Computed values

When the (101) surface of La2TiO5 (Pnma) (ending in O over Ti) is calculated with r²SCAN, the calculated surface bandgap Eg is 2.74 eV.

When a (10-10) slab of FeMnLa3S7 (P63) (half a plane of Mn termination above S) is calculated with r²SCAN, the calculated surface bandgap Eg is 1.20 eV.